Calculated properties

| Crystal | Case | Method | Remark | Result |
|---|---|---|---|---|
| (111) face of silicon capped with chlorine atoms | reaction SiH4(g) + Cl* → H* + SiH3Cl(g) (exchange with a surface group; the two bonds swap partners) at a surface Si atom, A = 1.15 nm² per surface cell | HSE06-D3(BJ)//r2SCAN+rVV10 | not checked against measurements | adsorption energy of the reactant before it reacts (negative values mean binding) -0.18 eV; E_rxn (separated products vs. separated reactants) 0.00 eV; energy change from separated reactants to products still adsorbed on the surface -0.31 eV; desorption energy E_des (gaseous product) 0.30 eV |
| amorphous SiO₂ surface with a coverage of 4.1 OH/nm² | etch step (*O)SiF3 + HBr(g) → *OH + SiBrF3(g) (HBr breaking the last Si-O back bond; once the site has reacted with 2 HF), initial d(Si-F) = 1.56, 1.57, 1.57 Å and d(Si-O) = 1.60 Å at the reacting Si, 1.60 Å bond broken, cell area 1.45 nm² | r2SCAN+rVV10 | not checked against measurements; one patch of a glass that a learned potential made; one site of one small amorphous model; the surface is metastable, as it has a lower form | ΔE_ads prior to reaction (< 0 when bound) -0.39 eV; energy of reaction for infinitely separated reactants and products 0.61 eV; reaction energy E_rxn (separated reactants to separated products, best of the sites sampled) 0.44 eV; relative energy of the adsorbed product state (separated reactants = 0) 0.18 eV |